Computed values

crystal; space group; method; magnetic moment per atom [Bohr magnetons per atom]
Ti₆IrSb; No. 200; r2SCAN; 0.00
BaAgSF; No. 129; r2SCAN+rVV10; 0.00